crystal; symmetry; system; functional; remark; result; observed
Pb2SnSTe2; P3m1; -; r2SCAN meta-GGA; -; calculated minimum vertical band gap 0.689 eV; -
orthorhombic MnW₃B₈; No. 69; -; r2SCAN meta-GGA; not the ground state; formation energy from the elements -0.1 eV per atom; -
monoclinic CuBO₂; No. 15; -; rVV10; -; volume 11 Å³/atom; -
zinc-blende AlAs; -; +2.4% shear strain between [001] and [110]; HSE06 hybrid DFT; -; calculated minimum vertical band gap 2.765 eV; unstrained AlAs (zincblende, F-43m): smallest direct gap = 3.03 eV (300 K, excitonic gap, photoluminescence)
Ti3SeS5; R3; on the lattice of Zr3SeS5; GW (G0W0@r²SCAN); -; calculated minimum vertical band gap 1.280 eV; -
monoclinic PtSnSeS₂; No. 12; -2.25% biaxial strain in the (010) plane, other dimensions held; HSE06 hybrid DFT; -; calculated band gap E_g 2.0 eV; -
Sr3CaHg2Ge2; P-4m2; -; DFT (PBEsol); -; "S-wave velocity of the polycrystalline material 2.117 km/s; elastic-constant Debye temperature T_D 230.6 K"; -
TiGaSi; Cmcm; -; DFT (PBEsol); -; "longitudinal wave velocity of the polycrystalline aggregate 6.769 km/s; S-wave velocity of the polycrystalline material 4.099 km/s; elastic-constant Debye temperature T_D 550.8 K"; -